Q: What does HSE06@PBE give for Al2PAs [Pm] (-0.8% uniaxial strain along [010])?
A: The calculated direct band gap is 2.051 eV.

Task: estimate the DFT-PBEsol result for triclinic Li₄GeO₄ [P1̄, triclinic] (+1% (001) biaxial strain).
Answer: calculated direct band gap 4.132 eV

Task: estimate the PBE0@PBE result for orthorhombic Cd₃ZnTe₂Se₂ [Cmm2, orthorhombic] (+0.5% (010) biaxial strain).
Answer: calculated direct band gap 1.919 eV

Q: What does HSE06@PBE give for InGa2AlO6 [R3] (+1% uniaxial strain along [1-100])?
A: The calculated direct band gap is 4.502 eV.

In the lab, GaAs (F-43m) shows a band gap of 1.4 eV (300 K).
Q: What does DFT-PBE give for rhombohedral GaAs [R3̄m, rhombohedral] (remark: doubtful: the gap is so narrow that the bands may be crossed or inverted)?
A: The calculated direct band gap is 0.049 eV.

Task: estimate the PBEsol0 result for Sc2GaN3 [I4/mmm].
Answer: calculated direct band gap 2.216 eV

Q: What does hybrid DFT (HSE06) give for monoclinic PbSnS₂ [Cm, monoclinic] (remark: doubtful: the step to a band edge, which was taken from another method's bands, may not hold here)?
A: The calculated direct band gap is 0.387 eV.

Task: estimate the rev-vdW-DF2 result for monoclinic SnBr₄ [P2₁/c, monoclinic].
Answer: calculated direct band gap 2.183 eV

Task: estimate the rev-vdW-DF2 result for tetragonal PbSnO₂ [P4mm, tetragonal] (+3.6% (001) biaxial strain).
Answer: calculated direct band gap 1.773 eV

Q: What does DFT-PBE give for monoclinic Ge₂ZrTiO₈ [P2, monoclinic] (-0.75% (001) biaxial strain)?
A: The calculated direct band gap is 2.664 eV.

Q: What does DFT-PBEsol give for monoclinic ScInSi₂O₇ [C2, monoclinic] (-2% (010) biaxial strain)?
A: The calculated direct band gap is 3.600 eV.

Task: estimate the GW (G0W0@PBE) result for YIn2GaO6 [P-6m2].
Answer: calculated direct band gap 2.509 eV